Within r²SCAN + a Boltzmann size-effect model, the Sc-Pt-Ga compound ScPtGa [Pnma] ((100) top surface, current along [010], single crystal with fully diffuse surfaces) (remark: not checked against measurements; its bulk resistivity comes from a calculation that missed its lab check) is found to have a square-wire resistivity at 295 K (5 nm wide) of 51.0 μΩ cm, a square-wire resistivity at 295 K (10 nm wide) of 38.7 μΩ cm and a square-wire resistivity at 295 K (20 nm wide) of 32.7 μΩ cm.

Within r²SCAN + a Boltzmann size-effect model, the Lu-Ni-Al compound Lu$_{2}$Ni$_{2}$Al [Immm] ((010) top surface, current along [100], single crystal with fully diffuse surfaces) (remark: not checked against measurements; its bulk resistivity comes from a calculation that missed its lab check) is found to have a square-wire resistivity at 295 K (5 nm wide) of 19.3 μΩ cm, a square-wire resistivity at 295 K (10 nm wide) of 14.9 μΩ cm and a square-wire resistivity at 295 K (20 nm wide) of 12.6 μΩ cm.